Calculated properties

At the transition-state theory on PBEsol level, an Cu self-adatom at a close-packed step on Cu(100), Co impurities filling alternate edge positions (remark: the same calculation in r2SCAN+rVV10 missed its lab check on barriers; the added element's arrangement is assumed; the prefactor is assumed, and may be tenfold off) shows an exchange-mediated step-descent rate per path, 25 °C of 370 s⁻¹, an exchange-mediated step-descent rate per path, 100 °C of 38000 s⁻¹, an exchange-mediated step-descent rate per path, 250 °C of 7.5e+06 s⁻¹ and an exchange-mediated step-descent rate per path, 400 °C of 1.4e+08 s⁻¹.